{"compound": "C12H10MgO5S", "space_group": "C2/c, #15", "system": "(021)-oriented surface, top layer 2 H, then half a layer of H2O2 and C2HO, from the bulk band edges", "method": "r²SCAN+rVV10", "electron affinity [eV]": 2.43}